Simulation summary

When Ni8CuAu3 in #187 (under 3 GPa) is calculated with GGA-PBEsol, the ΔV/V is -1.488 %.
When RbCoO6Br in #149 is calculated with TM, the total magnetic moment per atom is 0.11 μ_B/atom.